First-principles data

* tetragonal Mg<sub>2</sub>Sc<sub>2</sub>Au<sub>2</sub>AgZn [P-4m2], neutral scandium-on-silver antisite, 32-atom cell, from the pure elements: DFT-HSE06 (remark: doubtful: it includes the strain energy of another functional's geometry) formation energy 0.9 eV
* tetragonal CrFe<sub>2</sub>Rh [I4/mmm]: BLYP+SOC (remark: doubtful: the run may have ended in a false, metastable or unconverged electronic or spin state) density of states within about 0.2 eV of the Fermi energy 1.425 states/eV per atom, maximum site-projected spin moment 0.011 μ_B
* La<sub>2</sub>Pd<sub>6</sub>Al, film with its surfaces parallel to the (10-10) planes, about 10 Å thick (on the ordered crystal's own axes), with Y for the outermost La: DFT-HSE06 workfunction 3.5 eV
* MgRh2Ni [I-4m2], neutral Mg-on-Rh antisite (site 1 of 2), 32-atom cell, from the pure elements: WC (remark: doubtful: it includes the strain energy of another functional's geometry) formation energy -0.2 eV
* In3Al2P5 [C2/m], Zn substituting for Al, 1 in 6: vdW-DF2 density of states within about 0.4 eV of the Fermi energy 0.469 states/eV per atom
* VW [P4/nmm], (110) surface, 8.7 Å film: DFT-r2SCAN density of states within about 0.2 eV of the Fermi energy 0.905 states/eV per atom
* Sc<sub>5</sub>Bi<sub>4</sub>Se, film with its surfaces parallel to the (001) planes, about 15 Å thick (on the ordered crystal's own axes): DFT-HSE06 density of states within about 0.2 eV of the Fermi energy 0.190 states/eV per atom
* monoclinic Cu<sub>8</sub>Pt<sub>3</sub> [C2/m]: DFT-PBEsol volume per atom 12 Å^3/atom
* orthorhombic Ti<sub>6</sub>Cu<sub>4</sub>InPb<sub>5</sub> [Amm2]: r2SCAN+rVV10 (remark: doubtful: the cell and its end members may not have kept one structure) enthalpy of mixing ΔH<sub>mix</sub> from the P-62m end members Ti<sub>3</sub>Cu<sub>2</sub>In<sub>3</sub> and Ti<sub>3</sub>Cu<sub>2</sub>Pb<sub>3</sub> 3.450 meV/atom
* hexagonal tungsten carbide, silicon replacing carbon, 12.5% Si: DFT-HSE06 density of states within about 0.4 eV of the Fermi energy 0.134 states/eV per atom
* hexagonal TiPd<sub>2</sub>In [P6<sub>3</sub>/mmc]: DFT (LDA) (remark: doubtful: it includes the strain energy of another functional's geometry) formation energy per atom -0.5 eV per atom
* cubic Y<sub>6</sub>In<sub>2</sub>C(111) surface [Fm-3m], 5.6 Å film: HISS computed band gap 0.0 eV
* monoclinic Sr<sub>4</sub>RhAg(010) surface [C2/c], 14.4 Å film: DFT-PBEsol density of states within about 0.2 eV of the Fermi energy 0.679 states/eV per atom
* hexagonal V<sub>4</sub>GaSiN<sub>2</sub> [P-6m2]: rSCAN density of states within about 0.4 eV of the Fermi energy 0.733 states/eV per atom
* trigonal InGa<sub>3</sub>P<sub>3</sub>Sb [P3m1]: HISS+SOC computed smallest valence-to-conduction band gap at the same k-point 0.281 eV
* rhombohedral Hf<sub>2</sub>IrAl<sub>3</sub> [R-3m], neutral hafnium-on-aluminum antisite, 24-atom cell: DFT-r2SCAN average outward displacement of the defect's nearest neighbors 0.060 Å, largest host-atom relaxation distance 0.143 Å
* orthorhombic Pt<sub>7</sub>Cu<sub>5</sub> [Pmm2]: DFT-PBEsol K<sub>0</sub> 234 GPa
* trigonal Ca<sub>2</sub>MgCu<sub>2</sub> [P-3m1], neutral hydrogen at an interstitial site, 30-atom cell: DFT (LDA) density of states within about 0.4 eV of the Fermi energy 0.653 states/eV per atom
* orthorhombic Y<sub>2</sub>Ni<sub>3</sub>(110) surface [Cmce], 8.8 Å film: DFT (LDA) workfunction 3.6 eV
* LaCePt8In2 [P-4m2]: DFT-r2SCAN volume per atom 19 Å^3/atom
* orthorhombic La<sub>2</sub>RhSn<sub>4</sub>(110) surface [Amm2], 8.1 Å film: DFT (LDA) density of states within about 0.2 eV of the Fermi energy 0.690 states/eV per atom
* hexagonal NiPdSi [P-62m]: DFT-HSE06 elastic constant C<sub>44</sub> 105.4 GPa, ν<sub>H</sub> 0.391, longitudinal acoustic velocity (polycrystalline average) 5.467 km/s, transverse acoustic velocity v<sub>T</sub> in polycrystalline form 2.317 km/s, elastic-constant Debye temperature T<sub>D</sub> 335.4 K
* hexagonal Co<sub>4</sub>PdNi [P-6m2], neutral palladium vacancy, 54-atom cell, from the pure elements: PET-OMat-S (machine-learned potential) formation energy 0.8 eV
* monoclinic RuRhTe<sub>4</sub>(010) surface [P2<sub>1</sub>/c], 12.8 Å film: r2SCAN+rVV10 density of states within about 0.2 eV of the Fermi energy 0.449 states/eV per atom